{"compound": "interstitial H in amorphous In-Ga-Zn-O with an In:Ga:Zn atomic ratio of 1:3:6", "system": "154-atom model no. 4", "method": "HSE06 + transition-state theory with r²SCAN prefactors", "remark": "a learned potential made the glass; the activation energy is too high, to judge by measurements", "effective activation energy of defect diffusion, charge state +1, 100 to 400 °C [eV]": 1.00, "log10 of the Arrhenius prefactor of the diffusivity in cm²/s for charge +1 between 100 and 400 °C": -1.4}
{"compound": "amorphous InGaZnO_x (In/Ga/Zn molar ratio 4/2/3)", "system": "Zn atom (bonded to 5 O; 3.77 Å from the defect) at an O vacancy (charge +2; the missing O was bonded to 2 In and 2 Zn; nearest metals In at 2.2 Å, Zn at 2.3 Å, Zn at 2.4 Å, In at 2.5 Å and In at 3.4 Å)", "method": "r²SCAN", "remark": "not checked against measurements; a learned potential made the glass; without the cell's charged background, about 0.2 eV higher per unit of positive charge; with the core hole its sign may differ", "Zn 1s BE shift (initial state only) vs. mean Zn BE of the defect-free film [eV]": 0.04, "Zn 1s binding energy shift without final-state effects, relative to the same atom in the absence of the defect [eV]": 0.15}
{"compound": "the gas-phase dissociative ionization e⁻ + ZrCl4(NH3) → ZrCl4⁺ + NH3 + 2 e⁻", "method": "ωB97M-V//ωB97X-D3(BJ)", "remark": "not checked against measurements", "thermochemical threshold at 0 K [eV]": 12.25}
{"compound": "the gas-phase dissociative ionization e⁻ + InMe2(NHMe) → InMe2⁺ + NHMe + 2 e⁻", "method": "PBE0-D3(BJ)//ωB97X-D3(BJ)", "remark": "not checked against measurements", "thermochemical threshold at 0 K [eV]": 8.60}
{"compound": "H-terminated Si(111) with one H per top-layer Si atom", "system": "etch step (*Si)GeHCl2 → *SiCl + GeHCl(g) (GeHCl leaving), 1.15 nm² surface cell", "method": "RPBE//r²SCAN+rVV10", "remark": "r2SCAN+rVV10 missed its lab check on barriers", "reaction barrier [eV]": 1.26, "reverse activation barrier relative to an intermediate [eV]": 0.54, "E_a,overall (largest rise from any state to a later one, incl. desorption) [eV]": 1.26}
{"compound": "hydroxylated hexagonal La2O3(0001), with 10.0 OH per nm²", "system": "reaction O-H* + Hf(NEtMe)4 → O-Hf(NEtMe)3* + HNEtMe (first ligand exchange), 1.20 nm² cell", "method": "r²SCAN+rVV10", "remark": "crowded by its periodic images", "Bader charge of reacting Hf (TS) [e]": 2.56, "Bader charge of reacting N (TS) [e]": -1.22}
{"compound": "bare α-Al2O3(0001)", "system": "band of the antisymmetric N-C stretch of CH3 bonded to N (mixed with the skeletal bend at Al bonded to N and three O; one mode per cell) at the reacting site after the step SiMe3(NMe2) → SiMe3* + NMe2*, 1.4 nm² cell", "method": "rev-vdW-DF2", "remark": "not checked against measurements; the product may have lower forms", "out-of-plane IR intensity per cell [km/mol]": 0.0}
{"compound": "polar orthorhombic (Pca21) HfO₂ with Y on 12.5% of the cation sites and Nb on 12.5% of the cation sites", "system": "σ = 0, Hf₂₄Y₄Nb₄O₆₄ SQS (one configuration), homogeneous P reversal through P4_2/nmc", "method": "r²SCAN", "remark": "not checked against measurements", "polarisation switching barrier [meV per formula unit]": 46.8, "E_reversed − E_initial (dopants fixed in place) [meV per formula unit]": -3.2, "switched charge density along c divided by two (P_s) [μC/cm2]": 50.9}
{"compound": "decomposition PF₃* → PF₂* + F* over Si-terminated IrSi(011), indexed with b < a < c", "method": "r²SCAN+rVV10//rev-vdW-DF2", "remark": "not checked against measurements", "ΔE_rxn (species adsorbed separately) [eV]": -1.25}
{"compound": "reaction Mo((CH3)3CN)2(N(CH3)2)N* → Mo((CH3)3CN)2N* + N(CH3)2* on Mo/N-terminated β-Mo2N(001)", "method": "optB88-vdW//rev-vdW-DF2", "remark": "the same calculation in rev-vdW-DF2 missed its lab check; the program warned about an electronic state", "activation energy (E_a) relative to the adsorbed reactant state [eV]": 0.74}
{"compound": "amorphous InGaZnO_x (In/Ga/Zn molar ratio 1/4/1)", "system": "O atom (neighbours Zn at 1.98 Å (which has 4 O), Zn at 1.98 Å (5 O), Ga at 2.13 Å (5 O), In at 2.24 Å (5 O); 3.35 Å from the defect) at an O vacancy (charge +1; the missing O was bonded to 1 In, 1 Ga and 1 Zn; nearest metals Ga at 1.7 Å, In at 2.0 Å, Zn at 2.5 Å, Ga at 3.2 Å and Ga at 3.5 Å)", "method": "HSE06 on r²SCAN geometries", "remark": "a learned potential made the glass; this form is never the stable one in HSE06", "s-like net spin within the atom's PAW radius [electrons]": 0.006, "l = 1 projected spin population in the atom's PAW augmentation sphere [electrons]": 0.066}
{"compound": "NH₂/OH/NH-terminated amorphous Si₂N₂O (1.7, 3.4 and 3.4 groups/nm², respectively)", "system": "band of the rock of NH2 bonded to Si (mixed with the motion of the slab's own bonds; the higher in wavenumber of 2 such; one mode per cell), cell area 1.2 nm²", "method": "rev-vdW-DF2", "remark": "not checked against measurements; one small patch, and a learned potential made the glass", "out-of-plane IR intensity per cell [km/mol]": 0.1}
{"compound": "O vacancy at the 180° domain boundary on the (100) plane in polar Pca2₁ HfO₂", "system": "with the tetragonal pattern reversed and the polar layers in register, charge +1, defect at (0.25, 0.75, 0.25) of the non-polar parent's cell, 3-fold O site, one defect per 51 Å² of wall", "method": "LDA on r²SCAN+rVV10 geometries", "remark": "not checked against measurements; the wall slides freely from some places; uncorrected for its images' field, which can attract the wall", "defect-to-DW binding energy (positive means attraction) [eV]": 0.564}
{"compound": "Gd–Ce co-doped polar o-phase HfO₂ (Pca2_1) with Gd on 12.5% and Ce on 6.25% of cation sites, compensated by vacancies on 3.12% of O sites", "system": "zero stress, single Hf₂₆Gd₄Ce₂O₆₂ SQS, single domain, axis 1 ∥ long axis, axis 3 ∥ P (fluorite reference)", "method": "r²SCAN", "remark": "not checked against measurements; the polar phase is strongly distorted", "e33 [C/m²]": -0.49, "e31 [C/m²]": -0.58, "e32 [C/m²]": -0.65, "e15 [C/m²]": 0.16, "e24 [C/m²]": 0.53}
{"compound": "AlBr₃ on the Al-terminated (110) surface of Al₃Ti", "method": "rev-vdW-DF2", "remark": "this method missed its lab check", "ΔE_ads (negative for stable adsorption) [eV]": -2.20, "energy of formation from Al(s), HBr(g) and H₂(g) [eV]": -5.19}
{"compound": "CpH adsorbed on Si-terminated PtSi(011) (axes b < a < c)", "method": "detailed balance with unit sticking on optB88-vdW//rev-vdW-DF2", "remark": "the same calculation in rev-vdW-DF2 missed its lab check on binding energies", "log10 of the desorption rate constant in s⁻¹ at 200 °C": -4.0, "log10 of the desorption rate constant in s⁻¹ at 300 °C": -0.1, "log10 of the desorption rate constant in s⁻¹ at 400 °C": 2.5}
{"compound": "one extra H2O molecule (intact or dissociated into two OH groups) in amorphous In-Ga-Zn-O (In:Ga:Zn = 2:3:1)", "system": "at a site beside a void where it rests at charge 0 as two hydroxyls, with O bonded to Ga at 1.85 Å, Ga at 2.09 Å, and O bonded to Ga at 1.91 Å, Zn at 2.09 Å", "method": "DD-PBE0", "remark": "a learned potential made the glass; not checked against measurements, and a related check on crystals missed; one site in one model", "energy of two hydroxyls relative to the intact molecule [eV]": -0.60}
{"compound": "free-standing Hf₀.₅Zr₀.₅O₂ slab (parent phase: antipolar orthorhombic Pbca, orientation: (100), cation layers: 6)", "system": "indexing basis (a, b, c) = (10.0, 5.2, 5.1) Å, interleaved Hf and Zr planes, ε_∥ = +1.5% (biaxial), both faces bare", "method": "LDA on r²SCAN+rVV10 geometries", "remark": "not checked against measurements", "surface energy γ (mean of both faces, relative to the equally strained crystal) [J m-2]": 1.95, "excess energy over the strain-free bulk monoclinic polymorph (P21/c) [meV per cation]": 621.1, "ΔE_bulk of the parent crystal at the same strain vs. the strain-free m-phase (P21/c) [meV per cation]": 67.9, "absolute difference in E_vac between the top and bottom surfaces [eV]": 0.00}
{"compound": "clean TiN(100)", "system": "reaction Ru(chd)(CO)3 → Ru(chd)(CO)2* + CO* (Ru(chd)(CO)3 = tricarbonyl(1,3-cyclohexadiene)ruthenium) at a full inhibitor layer of pyridine (bound by pyridine → C5H4N* + ½ H2; 4.5 per nm²), 1.78 nm² supercell", "method": "rev-vdW-DF2//r²SCAN+rVV10", "remark": "not checked against measurements; a higher saddle may lie on the way; from a constrained structure, not a true saddle; its electronic state is in doubt", "energy barrier with respect to the adsorbed state [eV]": 2.34}
{"compound": "amorphous InGaZnO_x (In/Ga/Zn molar ratio 1/1/2)", "system": "O atom (bonded to 1 In and 3 Zn; 3.71 Å from the defect) at an O vacancy (charge +2; the missing O was bonded to 1 In, 1 Ga and 2 Zn; nearest metals Zn at 1.8 Å, In at 2.3 Å, Zn at 2.5 Å, Zn at 3.0 Å and Ga at 3.1 Å)", "method": "r²SCAN", "remark": "such values missed their lab check; a learned potential made the glass; includes a lasting rearrangement of the glass", "oxygen-17 quadrupolar coupling C_Q [MHz]": -2.54, "asymmetry parameter of the nuclear quadrupole interaction": 0.74}
{"compound": "GaAs", "space_group": "F-43m", "system": "Ga on As's site at the Ga core of the 30° Shockley partial, Burgers vector 1/6⟨112⟩, line along ⟨110⟩, glide plane (111), core structure: glide set, with its core atoms paired along the line, one defect per 16.0 Å of line", "method": "HSE06 on r²SCAN geometries", "remark": "the same calculation in r2SCAN missed its lab check in Si", "binding energy to the dislocation (positive = attractive) at a Fermi level 0.42 eV above the VBM [eV]": 1.13, "binding energy to the dislocation (positive = attractive) at a Fermi level 1.27 eV above the VBM [eV]": 0.24}
{"compound": "hydroxylated monoclinic ZrO2(-111), with 4.5 bridging OH per nm²", "system": "reaction C6H11O* + H2 → C6H12O + H* at a full inhibitor layer of 3-hexyne (bound by hexyne + H* → C6H11*; 3.0 per nm²), 1.33 nm² cell, gas at 10 Pa", "method": "transition-state theory on rev-vdW-DF2//r²SCAN+rVV10", "remark": "r2SCAN+rVV10 missed its lab check on layers' densities and losses", "Arrhenius activation energy for desorption of the gaseous product at 250 °C [eV]": 0.69, "log10[k_des(product) (s⁻¹)] at 250 °C": 12.7}
{"compound": "shorted parallel-plate capacitor made of (0001)-oriented WZ Al₀.₆₇Sc₀.₃₃N and (111)-oriented, carbon-terminated TaC electrodes", "system": "single-domain film of 8 cation layers, zigzag-chain ordering of the minority cation, abrupt interfaces, rocksalt TaC coherently strained to the film", "method": "PBEsol on r²SCAN+rVV10 geometries", "remark": "the same calculation in r2SCAN+rVV10 missed its lab check; includes any change in the interface's bonding", "Φ_n(P away from electrode) − Φ_n(P toward electrode) [eV]": -0.37}
{"compound": "thermal ALD of Mo3Si on Si-terminated Mo3Si(110) from MoOCl4, then SiH3CH3", "system": "doses: 10 Pa for 2 s then 100 Pa for 10 s, with 5 s purges", "method": "a mean-field microkinetic model on r²SCAN+rVV10//rev-vdW-DF2 (worse than guessing on published processes)", "remark": "this model missed its lab check; some by-products' volatility is assumed; saturation is unsure, as dense layers rebuild the surface; no growth of Mo3Si, with solid C favoured; that may be false, as this functional puts deposition too far uphill", "net Mo atom uptake per ALD cycle at 100 °C [atoms/nm²]": 0.00, "net Si atom uptake per ALD cycle at 100 °C [atoms/nm²]": 0.00}